monoclinic ZrO2(-111), hydroxylated (4.5 bridging OH per nm²), reaction O-H* + Ru(EtCp)2 → O-Ru(EtCp)* + EtCpH (Ru(EtCp)2 = bis(ethylcyclopentadienyl)ruthenium) at a full inhibitor layer of (dimethylamino)trimethylsilane (bound by SiMe3(NMe2) + H* → SiC3H9* + C2H7N; 3.0 per nm²), 1.33 nm² cell; ωB97M-V//r²SCAN+rVV10 (remark: not checked against measurements; from a constrained structure, not a true saddle); transition-state energy (relative to the separated reactants) 5.64 eV; activation barrier (from the adsorbed state) 6.34 eV; shift of the transition-state energy by the inhibitor (inhibited less uninhibited surface, each at its best site) 4.63 eV
OH-terminated amorphous SiO2 (4.1 OH nm⁻²), reaction O-[C8H11O2Si]* + MoO2Cl2 → O-MoOCl2(O[C8H11O2Si])* at a full inhibitor layer of trimethoxy(phenyl)silane (bound by SiPh(OMe)3 + H* → SiC8H11O2* + CH4O; 2.1 per nm²), 1.45 nm² cell; rev-vdW-DF2//r²SCAN+rVV10 (remark: not checked against measurements; one patch of a glass that a learned potential made; the slab has a lower form); transition-state energy (relative to the separated reactants) 0.86 eV; activation barrier (from the adsorbed state) 1.25 eV; reaction energy (from the separated reactants to the adsorbed products) -0.49 eV
Nb2O5 (amorphous), reaction Nb-O + H2O → Nb-OH + H-O of one molecule with one Nb-O bond, at one 1.91 Å bond picked as typical, with the attacked Nb bonded to 5 O, and the leaving O to 2 Nb at an angle of 151° to the bond; PBE0-D3(BJ) on r²SCAN+rVV10 geometries (remark: barely checked against measurements; a learned potential made the glass; other bonds change too; probably about 0.2 eV too low, to judge by coupled cluster on molecules; the search is unsure in glasses with a metal; the attacked bond doesn't fully break); transition-state energy (relative to the free gas and the empty glass) 0.76 eV
bare ruthenium(0001), reaction C5H7O2* + H2 → Hacac + H* at a full inhibitor layer of acetylacetone (enol) (bound by Hacac → C5H7O2* + ½ H2; 2.5 per nm²), 1.57 nm² cell; rev-vdW-DF2//r²SCAN+rVV10 (remark: r2SCAN+rVV10 missed its lab check on layers' densities and losses); transition-state energy (relative to the separated reactants) 0.00 eV; largest barrier from a minimum on the path itself 0.55 eV; reaction energy (from the separated reactants to the adsorbed products) -0.06 eV; reaction energy (from the separated reactants to the separated products) 1.42 eV; reaction energy (from the separated reactants to the separated products, with the surface annealed) 1.10 eV; desorption energy of the gaseous product 1.48 eV